DFT results

Formula, Space group, System, Method, Remark, "Shortest Sr–N separation, defect charge +2 [Å]", "Sr displacement from the ideal lattice site, charge state +2 [Å]", "Shortest Sr–N separation, defect charge +1 [Å]", "Sr displacement from the ideal lattice site, charge state +1 [Å]"
BN, F-43m, Sr on B's site, r2SCAN, this charge state isn't settled, 2.01, 0.07, 1.99, 0.14